## AgBi2RuO6 [R3]
r2SCAN meta-GGA results
mean on site force constant (Ag): 75 N/m
mean on site force constant (Bi): 146 N/m
mean on site force constant (Ru): 501 N/m
mean on site force constant (O): 147 N/m

## SO3 (sulfur trioxide) [P21/c, no. 14]
r2SCAN+rVV10 results
mean on site force constant (S): 1218 N/m
mean on site force constant (O): 411 N/m

## LaAgO2 [P63/mmc]
r2SCAN meta-GGA results
mean on site force constant (Ag): 140 N/m
mean on site force constant (La): 180 N/m
mean on site force constant (O): 144 N/m

## Bi2HgRb4 [R-3m, no. 166]
r2SCAN+rVV10 results
mean on site force constant (Rb): 19 N/m
mean on site force constant (Hg): 80 N/m
mean on site force constant (Bi): 61 N/m

## Cr3GaZn2Se8 [R-3m, no. 166]
r2SCAN meta-GGA results
mean on site force constant (Zn): 88 N/m
mean on site force constant (Ga): 96 N/m
mean on site force constant (Cr): 172 N/m
mean on site force constant (Se): 135 N/m

## Ti3P-type Ta3Ge
r2SCAN meta-GGA results
mean on site force constant (Ta): 210 N/m
mean on site force constant (Ge): 247 N/m

## Zn3MgO4 [Pmn21, no. 31]
r2SCAN meta-GGA results
mean on site force constant (Mg): 214 N/m
mean on site force constant (Zn): 178 N/m
mean on site force constant (O): 206 N/m

## TmBi2O4I [P4/mmm]
r2SCAN meta-GGA results
mean on site force constant (Tm): 170 N/m
mean on site force constant (Bi): 213 N/m
mean on site force constant (O): 153 N/m
mean on site force constant (I): 45 N/m

## FeCuBaF7 [Cc, no. 9]
r2SCAN+U results
mean on site force constant (Ba): 81 N/m
mean on site force constant (Cu): 214 N/m
mean on site force constant (Fe): 340 N/m
mean on site force constant (F): 110 N/m

## CdHg3Te4 [Pmn21, no. 31]
r2SCAN+rVV10 results
mean on site force constant (Hg): 61 N/m
mean on site force constant (Cd): 74 N/m
mean on site force constant (Te): 102 N/m

## BaTeF [C2/m, no. 12]
r2SCAN+rVV10 results
mean on site force constant (Ba): 81 N/m
mean on site force constant (Te): 87 N/m
mean on site force constant (F): 48 N/m

## B1 rubidium hydride
r2SCAN+rVV10 results
mean on site force constant (Rb): 25 N/m
mean on site force constant (H): 20 N/m